Computed values

At the ωB97M-V//ωB97X-D3(BJ) level, the gas-phase dissociation GeMe3F → GeMe3 + F (remark: not checked against measurements) shows a bond dissociation energy at 0 K of 5.76 eV.
At the r2SCAN+rVV10//rev-vdW-DF2 level, CH<sub>3</sub>CH(CH<sub>3</sub>)CH<sub>2</sub>CH(CH<sub>3</sub>)CH<sub>3</sub>/Ru(10-11) (remark: the same calculation in rev-vdW-DF2 missed its lab check on binding energies) shows a free energy of adsorption with harmonic vibrational contributions at 200 °C and 10 Pa of 0.16 eV, a free energy of adsorption with harmonic vibrational contributions at 300 °C and 10 Pa of 0.42 eV and a free energy of adsorption with harmonic vibrational contributions at 400 °C and 10 Pa of 0.67 eV.
According to transition-state theory on optB88-vdW//r2SCAN+rVV10 (no better than guessing on published processes), the initial uptake of tetrakis(dimethylamido)hafnium after the inhibitor (dimethylamino)trimethylsilane (100 Pa; a full layer wherever it stays) on disordered RuO2 layer on Ru(0001), with 3.8 OH per nm² (a model of ruthenium's native oxide) versus amorphous HfO2 with 6.7 OH per nm² (precursor at 10 Pa) (remark: r2SCAN+rVV10 missed its lab check on sticking probabilities; first steps on ideal surfaces, not a film's selectivity; one patch of a glass that a learned potential made; the limits are for a further step that takes 1 s or no time; this approach missed its lab check on selectivity; uptake on HfO2 is rough; uptake on oxidised Ru is rough) has a log₁₀ of uptake rate on oxidized Ru over HfO<sub>2</sub> (lower limit, 150 °C) of -11.4, a log₁₀ of uptake rate on oxidized Ru over HfO<sub>2</sub> (lower limit, 250 °C) of -8.8, an upper limit of lg(R_Ru,ox/R_HfO<sub>2</sub>) at T = 150 °C of 1.5 and an upper limit of lg(R_Ru,ox/R_HfO<sub>2</sub>) at T = 250 °C of 1.4.
At the transition-state theory on r2SCAN+rVV10 level, isopropoxodimethylaluminium adsorbed on a full inhibitor layer of acetylacetone (enol) (bound by Hacac → C5H7O2* + ½ H2; 2.7 per nm²) on bare Cu(111) (1.48 nm² cell, gas at 10 Pa) (remark: not checked against measurements; the inhibitors move aside, over an unknown barrier; with estimated vibrations) shows a base-10 logarithm of the equilibrium fractional coverage of the intact adsorbate at 250 °C, without reactions of -1.3.
According to a collision-limit estimate on ωB97M(2)//PBE0-D3(BJ), the gas-phase reaction Ge(NMe2)3(OiPr) → Ge(NMe2)2(OiPr) + NMe2 (remark: not checked against measurements) has a common logarithm of an upper bound on the high-pressure-limit rate constant in s⁻¹ at 200 °C of -14.5, a common logarithm of an upper bound on the high-pressure-limit rate constant in s⁻¹ at 300 °C of -8.4 and a common logarithm of an upper bound on the high-pressure-limit rate constant in s⁻¹ at 400 °C of -4.1.
According to ωB97M-V/SMD//B3LYP-D4, the TS1 structure for attack of HF on Ge(OGeH<sub>3</sub>)(OH)<sub>2</sub>-OGeH<sub>3</sub> (a molecular model of GeO<sub>2</sub>) leading to Ge–O cleavage in water (3 further explicit waters, etchant at 1 mol/L, associative path; at this point: Ge-F forms and 2 H transfers) has a Wiberg bond index of the Ge–O bond to the leaving group of 0.74, an IAO partial charge of the central Ge of 1.73 e, an IAO atomic charge on the departing O atom of -0.91 e and a Ge-F WBO (bond being formed) of 0.18.
According to HSE06 on r2SCAN+rVV10 geometries, Gd-doped polar orthorhombic Hf<sub>0.5</sub>Zr<sub>0.5</sub>O<sub>2</sub> (Pca2₁) with Gd on 6.25% of cation sites and charge-compensating vacancies on 1.56% of O sites (clamped to the polar phase's (111) plane at 0% biaxial strain, in its own lowest orientation, one quasi-random Hf15Zr15Gd2O63 cell) (remark: not checked against measurements) has a relative energy (polar Pca2_1 film = 0) of 0.0 meV per formula unit.
At the DD-PBE0 on HSE06 geometries level, an antimony substitutional on hafnium (Sb<sub>Hf</sub>) in HfZrO<sub>4</sub> (HZO) (Pc) (polar orthorhombic phase, Hf and Zr in alternate (001) planes, charge -2, spin 1/2, about C1 symmetry) (remark: this charge is never the stable one; a lower, rearranged state exists) shows a net spin magnetization summed over all Hf sites of 0.04 electrons, a net spin magnetization summed over all O sites of 0.32 electrons, a net spin magnetization summed over all Sb sites of 0.06 electrons and a net spin magnetization summed over all Zr sites of 0.59 electrons.
According to PBE0-D3(BJ), the gas-phase reaction GaCl2(O2CH) → GaHCl2 + CO2 has a magnitude of the imaginary frequency at the transition state of 540 1/cm, a d<sub>TS</sub>(C-H), breaking bond of 1.507 Å, a d<sub>TS</sub>(Ga-O), breaking bond of 2.013 Å and a Ga···H separation in the TS structure for the nascent bond of 1.696 Å.
According to DFT-HSE06, a hydrogen substitutional on oxygen (H<sub>O</sub>) in cassiterite (tin dioxide) has a nearest-neighbour H–Sn distance, charge state +1 of 2.13 Å and a H displacement from the ideal lattice site, charge state +1 of 0.02 Å.
At the scalar-relativistic LDA level, an isolated pair of neutral K and Sr atoms (lowest electronic state found, relative to the separate atoms) (remark: not checked against measurements) shows a two-body interaction energy at 3.25 Å separation of 0.225 eV, a two-body interaction energy at 3.5 Å separation of -0.039 eV, a two-body interaction energy at 3.75 Å separation of -0.188 eV and a two-body interaction energy at 4 Å separation of -0.257 eV.
At the PBE0-D3(BJ)//ωB97X-D3(BJ) level, cleavage of the GaH<sub>2</sub>–I bond in gas-phase GaH<sub>2</sub>I (remark: not checked against measurements) shows a bond dissociation energy at 0 K of 3.29 eV.